Computed values

Au2HgGeTe4 [#121], under uniaxial strain of -1% in the [100] direction | DFT-r2SCAN (remark: without LO-TO splitting) | ω_max(Γ) 207 cm-1
intermetallic Zr2PtAl3 [#65] | PET-OMat-S (machine-learned potential) | incompressibility 121 GPa
Rb2LiOCl [P4/mmm] | DFT (LDA) | heat of formation -1.74 eV/atom
intermetallic Nb5Ni [#123] | AM05 (remark: without LO-TO splitting) | ω_max(Γ) 235 cm-1